r²SCAN+rVV10 run on non-crystalline silicon-nitrogen (89 at.% Si and 11 at.% N, mass density 2.512 g cm⁻³) (remark: a learned potential made the glass) finished: P = 2.7 GPa
r²SCAN+rVV10 run on an amorphous solid of 66.7% C, 33.3% H by atoms, at 1.8 g/cm³ (remark: a learned potential made the glass) finished: P = 1.6 GPa
r²SCAN+rVV10 run on non-crystalline silicon-boron-carbon (21 at.% Si, 35 at.% B and 44 at.% C, mass density 2.629 g cm⁻³) (remark: a learned potential made the glass) finished: P = -3.1 GPa
r²SCAN+rVV10 run on non-crystalline Si0.457C0.543:H (30 at.% H, mass density 2.002 g cm⁻³) (remark: a learned potential made the glass) finished: P = -3.8 GPa
r²SCAN+rVV10 run on non-crystalline silicon-boron-nitrogen (23 at.% Si, 58 at.% B and 19 at.% N, mass density 2.611 g cm⁻³) (remark: a learned potential made the glass) finished: P = -0.4 GPa
r²SCAN+rVV10 run on non-crystalline silicon-nitrogen (65 at.% Si and 35 at.% N, mass density 2.403 g cm⁻³) (remark: a learned potential made the glass) finished: P = -5.3 GPa
r²SCAN+rVV10 run on non-crystalline silicon-carbon (33 at.% Si and 67 at.% C, mass density 2.208 g cm⁻³) (remark: a learned potential made the glass) finished: P = -3.9 GPa
r²SCAN+rVV10 run on amorphous C46Si24H19N11 at 2.777 g/cm³ (remark: a learned potential made the glass) finished: P = 9.6 GPa
r²SCAN+rVV10 run on non-crystalline silicon-carbon (91 at.% Si and 9 at.% C, mass density 2.411 g cm⁻³) (remark: a learned potential made the glass) finished: P = -0.1 GPa
r²SCAN+rVV10 run on non-crystalline Si0.814N0.186:H (30 at.% H, mass density 2.088 g cm⁻³) (remark: a learned potential made the glass) finished: P = 1.1 GPa
r²SCAN+rVV10 run on non-crystalline B0.554N0.446:H (8 at.% H, mass density 2.849 g cm⁻³) (remark: a learned potential made the glass) finished: P = 7.4 GPa
r²SCAN+rVV10 run on non-crystalline B0.63N0.37:H (27 at.% H, mass density 2.744 g cm⁻³) (remark: a learned potential made the glass; the glass is under strong stress) finished: P = 30.0 GPa
r²SCAN+rVV10 run on amorphous C48Si39N13 at 2.506 g/cm³ (remark: a learned potential made the glass) finished: P = -5.2 GPa
r²SCAN+rVV10 run on non-crystalline B0.5C0.056N0.444:H (10 at.% H, mass density 2.497 g cm⁻³) (remark: a learned potential made the glass) finished: P = 2.2 GPa
r²SCAN+rVV10 run on non-crystalline Si0.611C0.389:H (10 at.% H, mass density 2.130 g cm⁻³) (remark: a learned potential made the glass) finished: P = -3.8 GPa
r²SCAN+rVV10 run on non-crystalline B–C–N (18 at.% B, 65 at.% C and 17 at.% N, mass density 2.546 g cm⁻³) (remark: a learned potential made the glass) finished: P = 2.6 GPa